| Formula | Space group | System | Method | Remark | Principal component of A(¹⁷O) with the smallest absolute value [MHz] | Oxygen-17 hyperfine interaction tensor eigenvalue with the middle absolute value [MHz] | ¹⁷O principal hyperfine coupling constant (largest in magnitude) [MHz] | Core contribution to the ¹⁷O Fermi contact term [MHz] |
|---|---|---|---|---|---|---|---|---|
| polar orthorhombic HfO₂ | Pca2₁ | (Sc_Hf–Si_Hf) defect complex, charge -2, spin 1/2, about C1 symmetry, nucleus: O with 1 Si at 1.70 Å and 2 Hf at 2.09 to 2.24 Å, 1.7 Å from the atom with the most spin | HSE06 hybrid DFT | the electron may be partly the host's own | -32.0 | -32.4 | -51.8 | 4.39 |
| alpha-Al2O3 | R-3c | La on Al's site next to a vacancy of O, charge +1, spin 1/2, about C1 symmetry, nucleus: O with 4 Al at 1.81 to 1.98 Å, 1.81 Å from the atom with the most spin | HSE06 hybrid DFT | - | -15.5 | -15.6 | -25.9 | 2.33 |